Simulation summary

Crystal & Space group & System & Theory & Remark & Result \\
\hline
trigonal Sr3S2Se & P-3m1 & on the lattice of Ba3S2Se & B3LYP & - & theoretical lowest direct bandgap 3.821 eV \\
tetragonal Fr2K2OCl2 & I4/mmm & - & LDA & - & average volume per atom 30.8 Å^3/atom \\
Mn2FeB2 & Cmmm & - & MGGAC & - & density of states within about 0.2 eV of the Fermi energy 0.427 states/eV per atom; spin polarization around the Fermi energy -8.23 %; maximum local spin moment 2.632 μB \\
ScAlPAs & R3m & +0.5% biaxial strain in the (11-20) plane & LDA & - & average volume per atom 23.6 Å^3/atom \\
BaCaCu & P4/nmm & - & HSE & - & bulk modulus B 19 GPa \\
hexagonal LiLa2C3O9F & P-6m2 & - & GGA-PBEsol & without LO-TO splitting & highest-frequency Γ mode without LO–TO splitting 1463 1/cm \\
cubic SrMg4Sc & F-43m & +0.8% uniaxial strain along [110] & HSE & - & theoretical Eg 0.00 eV \\
hexagonal W4TaN5 & P-6m2 & - & WC & - & average volume per atom 10.2 Å^3/atom \\